First-principles data

La2MgPd3Ga4 (space group P-4m2)
functional: DFT (r2SCAN)
formation energy from the elements: -0.77 eV/atom

YAgAu4Al2 (space group R-3m)
functional: DFT (r2SCAN)
formation energy from the elements: -0.49 eV/atom

MgTi4SnC2 (space group P-6m2)
functional: DFT (r2SCAN)
formation energy from the elements: -0.67 eV/atom

Mn2FeZnN (space group P4/mmm)
functional: DFT (r2SCAN)
formation energy from the elements: -0.28 eV/atom

Ba3Ga4Sn7 (space group C2/m)
functional: DFT (r2SCAN)
formation energy from the elements: -0.38 eV/atom

Bi2CuO3(SO4) (space group C2/c)
functional: DFT (r2SCAN)
formation energy from the elements: -1.35 eV/atom

LaCePd6 (space group P4/mmm)
functional: DFT (r2SCAN)
formation energy from the elements: -0.83 eV/atom

La3NiAl (space group P42/mnm)
functional: DFT (r2SCAN)
formation energy from the elements: -0.27 eV/atom

SnO(SO4) (space group C2/c)
functional: DFT (r2SCAN)
formation energy from the elements: -1.51 eV/atom

K2Fe4Cm2O11 (space group Cmmm)
functional: r2SCAN+U
formation energy from the elements: -2.17 eV/atom

SrZnGe3 (space group I4mm)
functional: DFT (r2SCAN)
formation energy from the elements: -0.29 eV/atom

Sr5Cd3 (space group I4/mcm)
functional: DFT (r2SCAN)
formation energy from the elements: -0.26 eV/atom